Simulation summary

When Sn₃SeTe₂ (P3̄m1) (P3m1-type order, 17% pairs of dissimilar atoms) is calculated with SOGGA, the E − E(P3̄m1 order, 33% unlike pairs) is 1.340 meV/atom.
When Al3SbAs2 (P-3m1) (P3m1 order with 17% unlike pairs) is calculated with LDA (remark: doubtful: it includes the strain energy of another functional's geometry), the E − E(P3̄m1 order, 33% unlike pairs) is 6.741 meV/atom.
When SrY₂S₃ (P3̄m1) (P3̄m1-type order, 17% pairs of dissimilar atoms) is calculated with WC (remark: doubtful: it includes the strain energy of another functional's geometry), the E − E(P3̄m1 order, 33% unlike pairs) is 7.618 meV/atom.
When Fr2KI3 (P-3m1) (P3m1 order with 17% unlike pairs) is calculated with r²SCAN, the E − E(P3̄m1 order, 33% unlike pairs) is -0.020 meV/atom.
We ran MACE-MPA-0 (machine-learned potential) on In3AsSb2 (P-3m1) (P3m1 order with 33% unlike pairs) (remark: doubtful: a label or description may not fit the structure that was computed) and found that its E − E(P3̄m1 order, 33% unlike pairs) is 0.241 meV/atom.
When Y₃As₂Bi (P3̄m1) (P3m1-type order, 17% pairs of dissimilar atoms) is calculated with MACE-MPA-0 (machine-learned potential) (remark: doubtful: a label or description may not fit the structure that was computed), the E − E(P3̄m1 order, 33% unlike pairs) is -0.484 meV/atom.
We ran LDA (VWN) on Ba3OS2 (P-3m1) (P-3m1 order with 17% unlike pairs) (remark: doubtful: it includes the strain energy of another functional's geometry) and found that its E − E(P3̄m1 order, 33% unlike pairs) is -0.846 meV/atom.
We ran LDA on Ba₂PbS₃ (P3̄m1) (P3̄m1-type order, 17% pairs of dissimilar atoms) (remark: doubtful: it includes the strain energy of another functional's geometry) and found that its E − E(P3̄m1 order, 33% unlike pairs) is 0.146 meV/atom.